Computed values

Sc3ZrN4 (I4/mmm) by DFT (r2SCAN) -> phonon-limited resistivity at 300 K along the most conductive direction (r2SCAN, with any spin-orbit correction) 10.81 micro-ohm cm
BeSiPON3 (P21/m), temperature: 300, grain: 20 by DFT (r2SCAN) -> LTC in the direction of easiest heat flow at 300 K from the phonon Boltzmann equation at the r2SCAN level 221.10 W/(m·K), r2SCAN-BTE orientationally averaged lattice thermal conductivity at 300 K in the isotopically pure limit 127.62 W/(m·K), τ$_{4ph}$⁻¹/τ$_{tot}$⁻¹ for heat-carrying modes (r2SCAN-BTE, T = 300 K) 2.4 %, mean free path above which phonons carry half of the heat at 300 K (Boltzmann transport, r²SCAN) 147.8 nm, lattice thermal conductivity along the a axis at 300 K from the Boltzmann transport equation with r2SCAN 85.63 W/(m·K), r2SCAN lattice thermal conductivity κ$_L$ in the b direction at 300 K from the phonon Boltzmann equation 221.10 W/(m·K)